{"formula": "Ga2Te5", "sg": "Pnnm", "xc": "strained cells' stresses (r²SCAN+rVV10)", "longitudinal modulus, as AMSET was given it [GPa]": 47}
{"formula": "Ba3Au4Al4(112) surface", "sg": "Immm", "xc": "r2SCAN", "work function [eV]": 3.00}
{"formula": "Ti4SiC3", "sg": "R-3m", "xc": "r2SCAN", "calculated band gap [eV]": 0.00}
{"formula": "TiNb2Te6", "sg": "C2/m", "xc": "vdW-DF-cx", "density [g/cm³]": 7.21, "energy above competing phases [meV/atom]": 25, "states at Fermi level [per eV per atom]": 0.65}
{"formula": "NiTiSi2O7", "sg": "P1", "xc": "r²SCAN+U", "remark": "the magnetic order is undecided", "largest atomic moment [μB]": 1.72, "magnetisation [T]": 0.00, "lead of parallel spins over the best other order [meV per magnetic atom]": 0.0}
{"formula": "GeSi2O6", "sg": "C2/c", "xc": "r2SCAN", "formation energy [eV per atom]": -2.59}
{"formula": "dolomite-type CaSn(BO3)2", "case": "temperature: 300", "xc": "Boltzmann equation in r²SCAN", "mean lattice thermal conductivity at 300 K by the Boltzmann equation in r2SCAN [W/(m K)]": 11.17, "lattice thermal conductivity in r2SCAN at 300 K in the worst direction [W/(m K)]": 7.40, "ratio of the best direction's lattice thermal conductivity to the worst's at 300 K by the Boltzmann equation in r2SCAN": 1.76, "mean width of the phonons, as a share of their frequency, at 300 K by the Boltzmann equation in r2SCAN [%]": 1.25, "share of the lattice thermal conductivity that is tunnelling between modes at 300 K by the Boltzmann equation in r2SCAN [%]": 2.25}
{"formula": "Pb2FeRuO6", "sg": "R3", "xc": "HSE06", "calculated least direct gap [eV]": 2.05, "density [g/cm³]": 8.96, "energy above competing phases [meV/atom]": 58}
{"formula": "Ba2MnTaO6", "sg": "I4/mmm", "xc": "r²SCAN+U", "net magnetic moment [μB per atom]": 0.00}
{"formula": "Sc2Zr3Te6", "sg": "P-31m", "xc": "r²SCAN+rVV10", "remark": "the magnetic order is undecided", "net magnetic moment [μB per atom]": 0.00}
{"formula": "Li2HfPt3Be12", "sg": "Imm2", "xc": "PBEsol", "formation energy [eV per atom]": -0.52}
{"formula": "Mo2O3", "sg": "R-3c", "case": "(0001) surface", "xc": "r²SCAN+U", "surface energy [J/m²]": 1.52}
{"formula": "Sr7Al6HfO18", "sg": "R-3", "xc": "DD-RSH-CAM with spin-orbit coupling", "calculated excess of the least direct gap over the band gap by DD-RSH-CAM [eV]": 0.03}
{"formula": "RuVO4", "sg": "P-421m", "xc": "r²SCANh", "net magnetic moment [μB per atom]": 0.00}
{"formula": "B2P2O7F2", "sg": "R-3", "case": "gap: G0W0", "xc": "the Bethe-Salpeter equation (on r²SCAN's bands, from G0W0's gap)", "calculated photon energy of the first bright exciton (counted from G0W0's gap) [eV]": 10.06}
{"formula": "Zn2GeSe4", "sg": "I-42m", "xc": "r²SCAN+rVV10", "formation energy [eV per atom]": -0.60}